Computed values

With PBE, we obtain for PdNi (space group Fd-3m) (remark: doubtful: it includes the strain energy of another functional's geometry) an energy relative to the R-3m order of 6.985 meV/atom.